Q: What does RPBE give for Zr/W(110), single adatom at a close-packed step (remark: the same calculation in r2SCAN+rVV10 missed its lab check on metal adatoms)?
A: The adsorption energy at the step's foot, from the free atom (negative if bound) is -6.714 eV.

Q: What does r2SCAN+rVV10 give for a single Rh adatom at a close-packed step of Pt(100) (remark: this method missed its lab check on metal adatoms; the program warned about an electronic state; functionals disagree on its spin)?
A: The adsorption energy at the step's foot, from the free atom (negative if bound) is -5.241 eV.

Task: estimate the r2SCAN+rVV10 result for a single Zr adatom at an A step (with a square microfacet) of Hf(0001) (remark: this method missed its lab check on metal adatoms; the program warned about an electronic state; the slab's magnetism may be an artefact).
Answer: adsorption energy at the step's foot, from the free atom (negative if bound) -5.747 eV

Q: What does GGA-PBEsol give for a single Mg adatom at an A step (with a square microfacet) of Ru(0001) (remark: the same calculation in r2SCAN+rVV10 missed its lab check on metal adatoms)?
A: The adsorption energy at the step's foot, from the free atom (negative if bound) is -3.292 eV.

Q: What does RPBE give for a single Fe adatom at a close-packed step of Ni(100) (remark: the same calculation in r2SCAN+rVV10 missed its lab check on metal adatoms)?
A: The adsorption energy at the step's foot, from the free atom (negative if bound) is -4.227 eV.

Q: What does r2SCAN+rVV10 give for Mg/Ta(110), single adatom at a close-packed step (remark: this method missed its lab check on metal adatoms; the slab's magnetism may be an artefact)?
A: The adsorption energy at the step's foot, from the free atom (negative if bound) is -2.727 eV.

Task: estimate the GGA-PBEsol result for an isolated Ru adatom at the B-type step (triangular microfacet) on Pd(111) (remark: the same calculation in r2SCAN+rVV10 missed its lab check on metal adatoms; the adatom is metastable, as it's lower once it enters or rearranges the surface; the program warned about an electronic state).
Answer: adsorption energy at the step's foot, from the free atom (negative if bound) -5.867 eV

Q: What does RPBE give for a single Cr adatom at an A step (with a square microfacet) of Cu(111) (remark: the same calculation in r2SCAN+rVV10 missed its lab check on metal adatoms)?
A: The adsorption energy at the step's foot, from the free atom (negative if bound) is -2.424 eV.

Task: estimate the r2SCAN+rVV10 result for a single Co adatom at an A step (with a square microfacet) of Au(111) (remark: this method missed its lab check on metal adatoms).
Answer: adsorption energy at the step's foot, from the free atom (negative if bound) -3.957 eV

Q: What does GGA-PBEsol give for a single Pt adatom at an A step (with a square microfacet) of Ti(0001) (remark: the same calculation in r2SCAN+rVV10 missed its lab check on metal adatoms)?
A: The adsorption energy at the step's foot, from the free atom (negative if bound) is -8.363 eV.

Task: estimate the r2SCAN+rVV10 result for Ti/Ir(100), single adatom at a close-packed step (remark: this method missed its lab check on metal adatoms).
Answer: adsorption energy at the step's foot, from the free atom (negative if bound) -7.731 eV

Task: estimate the GGA-PBEsol result for a single Al adatom at an A step (with a square microfacet) of Os(0001) (remark: the same calculation in r2SCAN+rVV10 missed its lab check on metal adatoms).
Answer: adsorption energy at the step's foot, from the free atom (negative if bound) -5.792 eV

Q: What does r2SCAN+rVV10 give for Sn/V(110), single adatom at a close-packed step (remark: this method missed its lab check on metal adatoms)?
A: The adsorption energy at the step's foot, from the free atom (negative if bound) is -4.961 eV.

Task: estimate the r2SCAN+rVV10 result for a single Nb adatom at a close-packed step of Nb(110) (remark: this method missed its lab check on metal adatoms; the slab's magnetism may be an artefact).
Answer: adsorption energy at the step's foot, from the free atom (negative if bound) -6.352 eV

Task: estimate the GGA-PBEsol result for an isolated Mn adatom at the B-type step (triangular microfacet) on Zn(0001) (remark: the same calculation in r2SCAN+rVV10 missed its lab check on metal adatoms; the adatom is metastable, as it's lower once it enters or rearranges the surface).
Answer: adsorption energy at the step's foot, from the free atom (negative if bound) -3.022 eV

Q: What does RPBE give for a single Ta adatom at an A step (with a square microfacet) of Rh(111) (remark: the same calculation in r2SCAN+rVV10 missed its lab check on metal adatoms; the adatom is metastable, as it's lower once it enters or rearranges the surface)?
A: The adsorption energy at the step's foot, from the free atom (negative if bound) is -8.385 eV.